PBEsol+DMFT at 600 K gives Ca5Co3Si4O16 (space group P-1) a share of one kind of magnetic ion in the states at the poorer edge of the gap by DMFT of 56 % and a mean lasting moment of the Co atoms by DMFT of 2.89 μB.